Calculated properties

crystal; symmetry; case; functional; E_f(defect) at EF = (EV + EC)/2 for the most favorable chemical potentials [eV]
CaSiN2; P212121; N vacancy; the study of a defect (r2SCAN, against HSE06's band edges); 2.07
SrSnS3; Pnma; La on Sr's site; the study of a defect (r2SCAN, against HSE06's band edges); -0.26